First-principles data

1. hydroxylated α-cristobalite SiO₂(101) (4.9 OH/nm², single silanols), etch step (*O)3SiBr + HCl(g) → (*O)3SiCl + HBr(g) (HCl replacing Br), 1.63 nm² surface cell: r2SCAN+rVV10 pre-reaction highest occupied energy level of the slab with respect to vacuum -7.97 eV, E_LUMO (slab, before reaction, vs. vacuum) -1.59 eV, dipole change Δμ per cell along the outward surface normal (TS minus starting surface) 0.12 e Å
2. initially bare Si(100), with buckled dimers (p(2×2)), after adsorbing 3.4 Cl per nm², 1.18 nm² cell: HSE06//r2SCAN+rVV10 (remark: r2SCAN+rVV10 missed its lab check on level shifts) valence band edge of the slab, referenced to the vacuum level -6.09 eV, vacuum-aligned CBM energy of the slab -4.93 eV